Calculated properties

With PBEsol ΔSCF on r2SCAN+rVV10 geometries, we obtain for a surface Ga atom (bonded to 3 N; 0.3 Å below the surface's top heavy atom; one of 6 alike) of clean GaN(101̄0) surface (remark: its lab check passed, but had no case like this) a ΔBE(Ga 2p3/2) vs. the substrate peak of 0.62 eV. With PBEsol ΔSCF on r2SCAN+rVV10 geometries, we obtain for a surface Ga atom (bonded to 3 As, and to O of the adsorbate; 0.5 Å below the adsorbate-free surface's top heavy atom; one of 2 alike) beside intact adsorbed MoO2Cl2 on clean GaAs(110) surface (surface concentration Γ = 0.74 nm⁻²) (remark: its lab check passed, but had no case like this) a ΔBE(Ga 2p3/2) vs. the substrate peak of 0.09 eV. Calculations on a Ga atom (in C2H5Ga; bonded to C, and to 3 Rh of the surface) of reacted GaEt3 (split into C2H5Ga (on Rh) and 2 × C2H5 (on Rh)) on adsorbate-free Rh(111) (surface concentration Γ = 1.01 nm⁻²) with RPBE ΔSCF on r2SCAN+rVV10 geometries (remark: not checked against measurements; other products may be lower) yield a core-level Ga 2p3/2 binding-energy shift (relative to Ga bonded to 3 C in gaseous GaEt3, after adding the adsorbate-free surface's work function) of -1.55 eV. Calculations on a surface Ga atom (bonded to 5 O, and to Cl of the adsorbate; 1.8 Å below the adsorbate-free surface's top heavy atom) beside intact adsorbed MoO2Cl2 on amorphous InGaZnO₄ surface with OH at an areal density of 6.9 nm⁻² (surface concentration Γ = 0.86 nm⁻²) with PBEsol ΔSCF on r2SCAN+rVV10 geometries (remark: its lab check passed, but had no case like this; one small patch, and a learned potential made the glass; the surface is metastable, as it has a lower form; partly dissociated, with a bond stretched by over 18%; at best metastable, as a reacted form is lower; a bond of the surface opens) yield a ΔBE(Ga 2p3/2) vs. the substrate peak of 0.70 eV. Calculations on a surface Ga atom (bonded to 3 O, and to S of the adsorbate; level with the adsorbate-free surface's top heavy atom; one of 2 alike) beside reacted EtSH (split into C2H5S (on Ga) and H (on O)) on bare (010) face of beta-Ga₂O₃ (surface concentration Γ = 0.73 nm⁻²) with r2SCAN ΔSCF on r2SCAN+rVV10 geometries (remark: its lab check passed, but had no case like this; the surface is metastable, as it has a lower form; other products may be lower) yield a ΔBE(Ga 2p3/2) vs. the substrate peak of -0.17 eV, an initial-state contribution to the Ga 2p3/2 core-level shift relative to the substrate peak of 0.07 eV and a relaxation contribution to the Ga 2p3/2 chemical shift with respect to the substrate peak of -0.24 eV. With PBEsol ΔSCF on r2SCAN+rVV10 geometries, we obtain for a Ga atom (bonded to 3 C, and to N of the surface) of intact adsorbed GaMe3 on (0001) face of AlN with three quarters of its outermost aluminum atoms bound to NH₂ and the remainder to NH₃ (surface concentration Γ = 1.00 nm⁻²) (remark: not checked against measurements; the slab has an unscreened polarization field) a chemical shift of the Ga 2p3/2 binding energy referenced to Ga bonded to 3 C in trimethylgallium (TMG) vapor of -2.75 eV. With r2SCAN ΔSCF on r2SCAN+rVV10 geometries, we obtain for a Ga atom (bonded to 3 C, and to O of the surface) of intact adsorbed GaMe3 on amorphous Al₂O₃ surface with OH at an areal density of 7.2 nm⁻² (surface concentration Γ = 0.90 nm⁻²) (remark: not checked against measurements; one small patch, and a learned potential made the glass; the surface is metastable, as it has a lower form; a bond of the surface opens) a chemical shift of the Ga 2p3/2 binding energy referenced to Ga bonded to 3 C in trimethylgallium (TMG) vapor of -2.20 eV, an initial-state part of the Ga 2p3/2 shift (relative to Ga bonded to 3 C in gaseous GaMe3) of -1.32 eV and a final-state (screening) part of the Ga 2p3/2 shift (relative to Ga bonded to 3 C in gaseous GaMe3) of -0.88 eV. Calculations on a Ga atom (in C2H6Ga; bonded to 2 C, and to 2 O of the surface) of reacted GaMe3 (split into C2H6Ga (on O) and CH3 (on Zn)) on hydroxylated (0001) surface of wurtzite ZnO with 5.6 bridging OH groups per nm² (surface concentration Γ = 0.92 nm⁻²) with r2SCAN ΔSCF on r2SCAN+rVV10 geometries (remark: not checked against measurements; the slab has an unscreened polarization field; other products may be lower) yield a chemical shift of the Ga 2p3/2 binding energy referenced to Ga bonded to 3 C in trimethylgallium (TMG) vapor of -2.78 eV, an initial-state part of the Ga 2p3/2 shift (relative to Ga bonded to 3 C in gaseous GaMe3) of -1.76 eV and a final-state (screening) part of the Ga 2p3/2 shift (relative to Ga bonded to 3 C in gaseous GaMe3) of -1.02 eV. With HSE06 ΔSCF on r2SCAN+rVV10 geometries, we obtain for a Ga atom (in C4H10Ga; bonded to 2 C, and to 2 O of the surface) of the adsorbed product of the step O-H* + GaEt3 → O-GaEt2* + C2H6 on α-cristobalite SiO2(101) with 4.9 single silanols per nm² (coverage 0.61 per nm²) (remark: not checked against measurements; the product may have lower forms) a core-level Ga 2p3/2 binding-energy shift (relative to Ga bonded to 3 C in gaseous GaEt3) of 0.01 eV. With r2SCAN ΔSCF on r2SCAN+rVV10 geometries, we obtain for a Ga atom (in CH3Ga; bonded to C, and to 3 Ru of the surface) of reacted GaMe3 (split into CH3Ga (on Ru) and 2 × CH3 (on Ru)) on adsorbate-free Ru(0001) (surface concentration Γ = 0.99 nm⁻²) (remark: not checked against measurements; other products may be lower) a core-level Ga 2p3/2 binding-energy shift (relative to Ga bonded to 3 C in gaseous GaMe3, after adding the adsorbate-free surface's work function) of -2.07 eV, an initial-state part of the Ga 2p3/2 shift (relative to Ga bonded to 3 C in gaseous GaMe3, after adding the adsorbate-free surface's work function) of 1.33 eV and a final-state (screening) part of the Ga 2p3/2 shift (relative to Ga bonded to 3 C in gaseous GaMe3, after adding the adsorbate-free surface's work function) of -3.40 eV.